Computed values

Within ωB97M-V//ωB97X-D3(BJ), gaseous SnH2(OMe)2 (name: dihydridodimethoxotin) is found to have a O 2p share of the orbital emptied by vertical ionization of 78 %, a H 1s share of the orbital emptied by vertical ionization of 15 %, a C 2p share of the orbital emptied by vertical ionization of 5 % and a root-mean-square radius of the orbital emptied by vertical ionization of 1.7 Å.
Within harmonic transition-state theory on RPBE//rev-vdW-DF2, the reaction CH3CHCHC* → CH2CHCHC* + H* on Ir(111) is found to have a log10 of the forward rate constant in s⁻¹ (200 °C) of 4.9, a log10 of the forward rate constant in s⁻¹ (300 °C) of 6.3, a log10 of the forward rate constant in s⁻¹ (400 °C) of 7.3 and a log10 of the backward rate constant in s⁻¹ (300 °C, per site at unit coverages) of 5.4.
Within PBE0-D3(BJ)//ωB97X-D3(BJ), the gas-phase dissociative ionization e⁻ + SiMe3(NHtBu) → SiMe2(NHtBu) + CH3⁺ + 2 e⁻ (remark: not checked against measurements) is found to have a thermochemical threshold energy at 0 K of 13.71 eV.
Within ωB97M-V/SMD//B3LYP-D4 with 12 explicit outer waters and a learned potential's vibrations, the aqueous conversion of [In(OH)2(H2O)4]⁺ (octahedral, singlet) to [In(OH)2(H2O)5]⁺ (pentagonal bipyramidal, singlet) (atom balance closed with H2O(liq)) (remark: not checked against measurements; unsure by about 10 kJ/mol) is found to have a standard Gibbs energy change at 25 °C of 23.0 kJ/mol.
tetragonal (P42/nmc) Hf0.5Zr0.5O2 with N on 3.12% of the anion sites and compensating vacancies on 1.56% of the O sites (stress-free, one quasi-random Hf16Zr16O61N2 cell) was studied in r2SCAN+rVV10 (remark: this method missed its lab check), where its mean static permittivity (at fixed strain) equals 49.1, its lowest principal static permittivity (at fixed strain) equals 19.6, its middle principal static permittivity (at fixed strain) equals 58.7 and its highest principal static permittivity (at fixed strain) equals 69.2.
Within B2GP-PLYP-D3(BJ)//ωB97X-D3(BJ), Al(O2CH)2(g) dissociating to Al(O2CH)(g) and O2CH(g) (remark: not checked against measurements) is found to have a bond dissociation energy at 0 K of 4.03 eV.
a near-interface Si dangling bond backed by three Si, HfO2 on Si(001) (0.6 Å into the Si from interface 1, the upper (001) face of Si against HfO2, total charge 0, reaction: Si• + H2O → Si-OH + H) was studied in LC-ωPBE (remark: one path at one site in one model; the released atom ends up bonded, not free; an end point may not be fully relaxed; not checked against measurements), where its reaction energy (final less initial state) equals 0.42 eV.
Within scalar-relativistic LDA, the isolated neutral F–Hg diatomic system (lowest state found, referenced to the free atoms) (remark: not checked against measurements) is found to have an interaction energy (0.25 Å apart) of 6945.5 eV, an interaction energy (0.3 Å apart) of 4465.2 eV, an interaction energy (0.35 Å apart) of 2998.8 eV, an interaction energy (0.4 Å apart) of 2095.4 eV, an interaction energy (0.45 Å apart) of 1504.8 eV and an interaction energy (0.5 Å apart) of 1098.2 eV.